* monoclinic ordered In$_{1.5}$Al$_{0.5}$S$_{3}$ in Cm, #8, under an applied pressure of 6 GPa: DD-RSH-CAM (remark: doubtful: the cell's symmetry or starting geometry may have kept it from a lower structure) theoretical E$_{g}$ (direct) 1.722 eV
* Cd3ZnS3Te in R3m: hybrid DFT (HSE06) theoretical E$_{g}$ (direct) 1.722 eV